First-principles data

* I4/mcm AgAuF4(101) on I-42d CuInS2(101), fit 2: r²SCAN+rVV10 work of separation per unit area 1.49 J/m^2, d_min (film–substrate) 1.99 Å, interfacial dipole 1.55 eV